Simulation summary

Cd3S3Se2Zn2 (space group Imm2, No. 44) was studied in HSE12, where its computed band gap equals 2.30 eV.
Ag2HfSe3 (space group C2/m, No. 12) (at 1 GPa) was studied in r²SCAN, where its mean electron mass equals 1.72 electron masses.
Sn2Cd3Se4Te (space group Imm2) was studied in GGA-PBEsol, where its energy of formation equals -0.33 eV per atom.
CoIn2O6Ti (space group R3, No. 146) was studied in GGA-PBEsol, where its volume equals 11.3 Å³ per atom.
FeRu6W (space group P4/mmm, No. 123) (+1.12% shear strain between [001] and [110]) was studied in GGA-PBEsol (remark: not the ground state), where its net moment equals 0.00 μB per atom.
Heusler AlFeNi2 was studied in PET-OMat-S (machine-learned potential) (remark: without LO-TO splitting), where its top optical phonon equals 318 cm⁻¹.
Ge2HfO6Sr (space group F-43m, No. 216) (on the lattice of SrHfPb2O6) was studied in GGA-PBEsol (remark: doubtful), where its hole mass (harmonic mean over directions) equals 1.468 m_e.
FeMn2Pb3 (space group Cmmm, No. 65) was studied in r²SCAN (remark: doubtful), where its elastic Debye temperature equals 207.4 K.
Within GGA-PBEsol, O6V2W (space group C2, No. 5) (remark: not the ground state) is found to have a mean distance from the V site to its 4 nearest neighbours of 1.827 Å.
MgZrPdHg (space group F-43m) was studied in HSE06, where its energy of formation equals -0.54 eV per atom.
Within PBEsol+SOC, GaRh2V (space group I4/mmm, No. 139) is found to have a density of states within about 0.2 eV of the Fermi level of 0.900 states/eV per atom, a largest spin moment on one atom of 0.357 μB and a largest orbital moment on one atom, in size of 0.011 μB.
CH2ClI (space group Pna21) (+1% biaxial strain in the (001) plane) was studied in HSE06+D3(BJ), where its mean electron mass equals 1.33 electron masses.
Al4Ga2P7Sb (space group Imm2, No. 44) was studied in GGA-PBEsol, where its density of states within about 0.4 eV of the Fermi level equals 0.206 states/eV per atom.
Within PET-OMat-S (machine-learned potential), MgNdOP (space group R-3m, No. 166) (+0.8% biaxial strain in the (11-20) plane) is found to have an energy relative to the unstrained cell of 1.085 meV/atom and a mean in-plane stress, positive in tension of 1.115 GPa.
Y3GaO6 (space group Cmc21) (at 10 GPa) was studied in GGA-PBEsol, where its onset of strong absorption (10 per μm) equals 4.831 eV, its reflectance at 589 nm equals 13.14 %, its refractive index at 589 nm equals 2.137, its extinction coefficient at 589 nm equals 0.000, its refractive index at 193 nm equals 2.600 and its extinction coefficient at 193 nm equals 0.644.
CMo3N3Nb (space group P3m1, No. 156) (+0.8% biaxial strain in the (0001) plane) was studied in r²SCAN, where its lattice constant a equals 2.918 Å, its lattice constant c equals 11.40 Å, its density equals 8.591 g/cm³, its mean distance to the nearest neighbour equals 2.172 Å, its shortest distance from Nb to its first shell of neighbours equals 2.243 Å and its longest distance from Nb to its first shell of neighbours equals 2.250 Å.
rock-salt TaC (space group Fm-3m) (-3.6% biaxial strain in the (111) plane, other dimensions held) was studied in MS-B86bl, where its density of states within about 0.2 eV of the Fermi level equals 0.279 states/eV per atom, its mean Fermi velocity equals 10.44 10⁵ m/s, its energy relative to the unstrained cell equals 78.52 meV/atom and its mean in-plane stress, positive in tension equals -34.05 GPa.
SnGe5C2 (space group Pmm2) was studied in r²SCAN, where its energy of formation equals 0.43 eV per atom.
Pd3Pt3V2 (space group Fmmm, No. 69) was studied in MACE-MPA-0 (machine-learned potential), where its volume equals 15.0 Å³ per atom.
Within MACE-MPA-0 (machine-learned potential), AlPtW6 (space group Pm-3, No. 200) is found to have an energy of formation of -0.05 eV per atom.
Within r²SCAN, GaInO6W (space group P-31c, No. 163) (remark: doubtful) is found to have a hole mass (harmonic mean over directions) of 2.049 m_e.
CaAu5Si2 (space group Immm) was studied in HSE06 (remark: doubtful: it includes the strain energy of another functional's geometry), where its energy of formation equals -0.29 eV per atom.
Within HSEsol, Ga4MnRu5 (space group P4/mmm, No. 123) (on the lattice of MnCo5Ga4) is found to have a density of states within about 0.2 eV of the Fermi level of 0.399 states/eV per atom, a spin polarisation near the Fermi level of 40.47 % and a largest spin moment on one atom of 3.367 μB.
N2Na2Ti (space group P-3m1, No. 164) was studied in GGA-PBEsol, where its energy of formation equals -0.66 eV per atom.
In experiments on ISbSe (Pnma), the formation enthalpy is -22.3 kcal/mol (vapour pressure measurement). Within rev-vdW-DF2, ISbSe (space group P6_3mc, No. 186) is found to have an energy of formation of -0.46 eV per atom.
Within MACE-MPA-0 (machine-learned potential), Al3Co3Ta2 (space group P4mm, No. 99) is found to have a shear modulus (Hill average) of 81.94 GPa, a Young's modulus (Hill average) of 210.3 GPa, an elastic constant C11 of 242.3 GPa, an elastic constant C12 of 135.1 GPa, an elastic constant C13 of 125.0 GPa and an elastic constant C33 of 207.9 GPa.
Within r²SCAN, Co2HfSc2Zr2 (space group P1, No. 1) (-2% uniaxial strain along [100]) is found to have a longest distance from Zr to its first shell of neighbours of 2.811 Å and a mean transverse strain of 0.676 %.
Cl3CoLi (space group Cmc2_1, No. 36) was studied in GGA-PBEsol, where its net moment equals 0.60 μB per atom.
SrIrCo (space group Imma) was studied in r²SCAN, where its density of states within about 0.2 eV of the Fermi level equals 0.625 states/eV per atom, its spin polarisation near the Fermi level equals -17.25 %, its shear modulus (Hill average) equals 35.63 GPa, its Young's modulus (Hill average) equals 95.72 GPa, its largest spin moment on one atom equals 1.878 μB and its Poisson's ratio (Hill average) equals 0.343.
CBr3F3Ge (space group C2/m) was studied in PET-OMat-S+D3(BJ) (machine-learned potential), where its volume equals 24.8 Å³ per atom.
LuScTe2 (space group P-3m1, No. 164) (on the lattice of LuScSe2) was studied in GGA-PBEsol, where its density of states within about 0.4 eV of the Fermi level equals 0.365 states/eV per atom.
Within PET-OMAD-S (machine-learned potential), C3Hf4Si (space group P6_3/mmc, No. 194) is found to have an elastic constant C44 of 154.9 GPa, a Poisson's ratio (Hill average) of 0.225, a longitudinal speed of sound in a polycrystal of 5.512 km/s, a transverse speed of sound in a polycrystal of 3.284 km/s and an elastic Debye temperature of 451.2 K.